r²SCAN shifted to the HSE06 gap gives Na3LiCe3S8 (R-3m) a long-wavelength limit of the optical refractive index n_∞ of 2.46, an optical dielectric constant of 6.04, an optical constant n at 589 nm of 2.95, an optical anisotropy Δn in the long-wavelength limit of 0.299, a birefringence at a wavelength of 589 nm of 0.610 and a threshold energy for direct absorption of 1 per micrometer of 1.89 eV.
r²SCAN+U shifted to the HSE06 gap predicts that KSrTiF6 (Imma) has a long-wavelength limit of the optical refractive index n_∞ of 1.45, an optical dielectric constant of 2.10, an optical constant n at 589 nm of 1.46, an optical anisotropy Δn in the long-wavelength limit of 0.034, a birefringence at a wavelength of 589 nm of 0.035 and a reciprocal dispersive power of 73.
r²SCAN+U+rVV10 shifted to the HSE06 gap gives C2H18MnN2O12S2 (P-1) a long-wavelength limit of the optical refractive index n_∞ of 1.55, an optical dielectric constant of 2.39, an optical constant n at 589 nm of 1.56, an optical anisotropy Δn in the long-wavelength limit of 0.021, a birefringence at a wavelength of 589 nm of 0.021 and a reciprocal dispersive power of 81.
r²SCAN+U shifted to the HSE06 gap predicts that rhombohedral FeInO3 (R-3) has a long-wavelength limit of the optical refractive index n_∞ of 2.13, an optical dielectric constant of 4.53, an optical constant n at 589 nm of 2.21, an optical anisotropy Δn in the long-wavelength limit of 0.056, a birefringence at a wavelength of 589 nm of 0.061 and a reciprocal dispersive power of 19.
r²SCAN shifted to the HSE06 gap gives triclinic Ca2TiSnSi2O10 (P-1) a long-wavelength limit of the optical refractive index n_∞ of 1.83, an optical dielectric constant of 3.33, an optical constant n at 589 nm of 1.86, an optical anisotropy Δn in the long-wavelength limit of 0.092, a birefringence at a wavelength of 589 nm of 0.102 and a reciprocal dispersive power of 39.
r²SCAN+rVV10 shifted to the HSE06 gap predicts that orthorhombic ordered BaTe0.75S0.25 (Pmmm) has a long-wavelength limit of the optical refractive index n_∞ of 2.29, an optical dielectric constant of 5.24, an optical constant n at 589 nm of 2.49, an optical anisotropy Δn in the long-wavelength limit of 0.006, a birefringence at a wavelength of 589 nm of 0.012 and a threshold energy for direct absorption of 1 per micrometer of 2.61 eV.
r²SCAN shifted to the HSE06 gap gives tetragonal CuAlGeS4 (I-4) a long-wavelength limit of the optical refractive index n_∞ of 2.41, an optical dielectric constant of 5.81, an optical constant n at 589 nm of 2.55, an optical anisotropy Δn in the long-wavelength limit of 0.010, a birefringence at a wavelength of 589 nm of 0.026 and a reciprocal dispersive power of 13.
r²SCAN+rVV10 shifted to the HSE06 gap gives triclinic C13H13BrN2O4 (P-1) a long-wavelength limit of the optical refractive index n_∞ of 1.82, an optical dielectric constant of 3.31, an optical constant n at 589 nm of 1.88, an optical anisotropy Δn in the long-wavelength limit of 0.332, a birefringence at a wavelength of 589 nm of 0.399 and a reciprocal dispersive power of 16.
r²SCAN shifted to the HSE06 gap+SOC gives tetragonal BaBi4Ti4O15 (I4/mmm) a long-wavelength limit of the optical refractive index n_∞ of 2.51, an optical dielectric constant of 6.32, an optical constant n at 589 nm of 2.64, an optical anisotropy Δn in the long-wavelength limit of 0.055, a birefringence at a wavelength of 589 nm of 0.069 and a reciprocal dispersive power of 16.
r²SCAN shifted to the HSE06 gap predicts that trigonal Rb2CoAgH6 (P-3m1) has a long-wavelength limit of the optical refractive index n_∞ of 1.87, an optical dielectric constant of 3.48, an optical constant n at 589 nm of 1.93, an optical anisotropy Δn in the long-wavelength limit of 0.266, a birefringence at a wavelength of 589 nm of 0.343 and a reciprocal dispersive power of 16.
r²SCAN+rVV10 shifted to the HSE06 gap gives orthorhombic ThTeS (Pnma) a long-wavelength limit of the optical refractive index n_∞ of 3.26, an optical dielectric constant of 10.6, an optical constant n at 589 nm of 3.79, an optical anisotropy Δn in the long-wavelength limit of 0.105, a birefringence at a wavelength of 589 nm of 0.207 and a threshold energy for direct absorption of 1 per micrometer of 1.76 eV.
r²SCAN+rVV10 shifted to the HSE06 gap gives CsF·2H2O (Pmc21) a long-wavelength limit of the optical refractive index n_∞ of 1.44, an optical dielectric constant of 2.07, an optical constant n at 589 nm of 1.45, an optical anisotropy Δn in the long-wavelength limit of 0.003, a birefringence at a wavelength of 589 nm of 0.002 and a reciprocal dispersive power of 83.
r²SCAN shifted to the HSE06 gap+SOC predicts that monoclinic ZnBe2Te3 (Cc) has a long-wavelength limit of the optical refractive index n_∞ of 2.66, an optical dielectric constant of 7.07, an optical constant n at 589 nm of 2.85, an optical anisotropy Δn in the long-wavelength limit of 0.017, a birefringence at a wavelength of 589 nm of 0.023 and a threshold energy for direct absorption of 1 per micrometer of 3.37 eV.
r²SCAN+rVV10 shifted to the HSE06 gap gives GaTaBr6 (C2/m) a long-wavelength limit of the optical refractive index n_∞ of 2.69, an optical dielectric constant of 7.23, an optical anisotropy Δn in the long-wavelength limit of 1.138, a birefringence at a wavelength of 589 nm of 1.671, a threshold energy for direct absorption of 1 per micrometer of 1.28 eV and a calculated optical absorption onset relative to E_g of 0.06 eV.
r²SCAN shifted to the HSE06 gap gives triclinic CsTcH2F8 (P-1) a long-wavelength limit of the optical refractive index n_∞ of 1.53, an optical dielectric constant of 2.33, an optical constant n at 589 nm of 1.55, an optical anisotropy Δn in the long-wavelength limit of 0.080, a birefringence at a wavelength of 589 nm of 0.100 and a threshold energy for direct absorption of 1 per micrometer of 2.36 eV.
r²SCAN+rVV10 shifted to the HSE06 gap predicts that monoclinic Cs2AsTe3 (P2_1/c) has a long-wavelength limit of the optical refractive index n_∞ of 2.70, an optical dielectric constant of 7.29, an optical constant n at 589 nm of 2.87, an optical anisotropy Δn in the long-wavelength limit of 0.689, a birefringence at a wavelength of 589 nm of 0.959 and a threshold energy for direct absorption of 1 per micrometer of 1.59 eV.